Calculated properties

At the r²SCAN level, CaCuF6 (C2/m) (remark: doubtful: it includes the strain energy of another functional's geometry) shows a formation enthalpy of -2.35 eV atom⁻¹.

At the HISS level, hexagonal ScRhGe (P-62m) (uniaxial strain ∥ [11-20]: -1.6%) shows a cell volume per atom of 16.1 Å³ per atom.

At the r²SCAN level, monoclinic ordered Ag2Sn0.5Ge0.5SeTe2 (Cm) shows a cell volume per atom of 30.4 Å³ per atom.

At the HSE06 level, trigonal ScTlTe2O8 (P-3m1) shows a calculated lowest direct bandgap of 4.506 eV.

At the LDA level, tetragonal BaAg2SbSi (I4mm) (using the BaAg2GeSi cell parameters) shows a density of states N(E) averaged over approximately E_F ± 0.2 eV of 0.285 states/eV per atom.

According to r²SCAN, trigonal Mg2PbF6 (P-31m) (remark: doubtful) has a m_e* of 0.70 mₑ.

At the r²SCAN level, UIr6Ge6 (P6/mmm) (remark: not the ground state) shows a density of states N(E) averaged over approximately E_F ± 0.4 eV of 0.442 states/eV per atom, a near-E_F spin polarization of 30.72 % and a max. atomic spin moment m_s of 1.981 Bohr magnetons.

According to MACE-MPA-0 (machine-learned potential), hexagonal In2SnN (P63/mmc) has a cell volume per atom of 20.9 Å³ per atom.

According to PBEsol, orthorhombic LaZrNO2 (Imma) (remark: doubtful) has a m_e* of 0.77 mₑ.

According to r²SCAN, LiCdInSe3 (Cm) (+3% biaxial strain in the (010) plane) has a m_e* of 0.18 mₑ.

According to TASK, RbCrSe2 (R-3m) (spins parallel) has a max. atomic spin moment m_s of 3.185 Bohr magnetons.

At the PBEsol level, Fe4Co4N (I4/mmm) (+1.2% shear strain between [110] and [001]) shows a net magnetization of 1.74 μ_B/atom.

According to HSE06+D3, trigonal MgIn2SnO6 (P-3m1) (using the MgGa2SnO6 cell parameters) has a calculated energy band gap of 2.35 eV.

According to PET-OMat-S (machine-learned potential), orthorhombic CaNi2Pd2Al6 (Amm2) has a cell volume per atom of 15.9 Å³ per atom.

At the PBEsol level, MnFe4Pt3 (Pm) (-2% biaxial strain in the (001) plane) shows a density of states N(E) averaged over approximately E_F ± 0.4 eV of 0.977 states/eV per atom, a max. atomic spin moment m_s of 2.756 Bohr magnetons, an E(ε) − E(0) of 13.14 meV/atom and a direction-averaged in-plane stress σ_ip (positive for tension) of -8.744 GPa.

At the r²SCAN level, tetragonal YAg2Ga2 (I4/mmm) (under an applied pressure of 10 GPa) shows a density of states N(E) averaged over approximately E_F ± 0.2 eV of 0.460 states/eV per atom.